At the rev-vdW-DF2 level, CCHCC on Ru(0001) shows a net Bader charge on the adsorbate of -1.07 e, a work function change on adsorption (one adsorbate per 1.02 nm²) of -0.25 eV and a highest harmonic wavenumber of the adsorbate of 3081 cm-1.